Computed values

| Formula | Space group | System | Functional | Remark | Result |
|---|---|---|---|---|---|
| S₈Ta₅ | #12 | - | r2SCAN+D3(BJ) | - | mean atomic volume 18 Å³ per atom |
| ordered Mg₀.₂₅Cd₀.₅Hg₀.₂₅Te | #6 | S-on-Te substitution (next to 1 Cd, 2 Hg and 1 Mg), sublattice concentration 1/16 | GAM | - | substitutional energy -0.1 eV |
| Ag₂GeIn₂O₆ | #12 | - | PBEsol | doubtful | average electronic part of the relative permittivity 4.511; direction-averaged n(0) 2.124 |
| CdCuGd | #157 | Pt-on-Cu substitution (6-fold site), sublattice concentration 1/9 | r²SCAN | - | electronic density of states near the Fermi level (within about 0.4 eV) 0.670 states/eV per atom; spin polarization P close to the Fermi level 11.08 %; net magnetic moment of the simulation cell (spin only) 70.16 Bohr magnetons; largest on-site spin moment 7.307 Bohr magnetons |
| ordered In₀.₂₅Al₀.₇₅As | #115 | neutral In on the As site (site 2 of 5), pure-element reservoirs, 32-atom supercell | r2SCAN+D3(BJ)-ATM | doubtful: it includes the strain energy of another functional's geometry | formation energy 2.8 eV |
| α-PbO2-type O₂Ti | - | Re-on-Ti substitution, sublattice concentration 1/8 | vdW-DF-C09 | doubtful: it includes the strain energy of another functional's geometry | substitutional energy 6.1 eV |
| As₄CuGe₃ | #31 | P-on-As substitution (site 1 of 3), sublattice concentration 1/16 | LDA | doubtful: it includes the strain energy of another functional's geometry | substitutional energy -0.2 eV |
| ordered OsOBr₁.₅Cl₀.₅ | #5 | - | r2SCAN+D3(BJ) | - | density ρ 6.994 g/cm³; average nearest-neighbor distance 2.178 Å; lattice constant a 5.255 Å; unit cell dimension b 11.82 Å; cell parameter along the c axis 5.258 Å; lattice angle β of the conventional cell 90.22 degrees |
| NbTi₅(0 1 0) slab | #38 | 9.8 Å thick film | MS0 | - | electronic density of states near the Fermi level (within about 0.2 eV) 1.246 states/eV per atom |
| FePRe(0 1 0) slab | #62 | 5.6 Å thick film | r²SCAN | - | net magnetization 0.6 μB/atom |
| Hf₂In₃Zr | - | slab cut parallel to the (010) plane, t_film ≈ 13 Å, surface ∥ parent {110}_tet, Cd replacing the outermost In | HSE06 | - | E_vac − EF 3.9 eV |
| C₄SiTi₂W | #8 | - | HSE06 | - | theoretical bandgap 0.0 eV |
| Ta2WCo9 | P-3m1 | (0001) surface, 18.6 Å film | HSE06 | doubtful: it includes the strain energy of another functional's geometry | surface energy σ 3.0 J m⁻² |
| CoCu₃Pt₃(11-20) slab | #160 | 4.0 Å thick film | PBEsol | - | E_vac − EF 5.0 eV |
| AuGaN₂Zr₄ | #187 | neutral vacant Ga site, 32 atoms per supercell | r²SCAN | - | mean outward displacement of first-shell atoms from the defect site -0.016 Å; largest atomic shift in the host crystal 0.066 Å |
| KNaMg2Bi2 | P4mm | neutral Mg-on-Na antisite, 24-atom cell | MS0 | doubtful | net magnetic moment of the simulation cell (spin only) 0.150 Bohr magnetons; largest on-site spin moment 0.013 Bohr magnetons |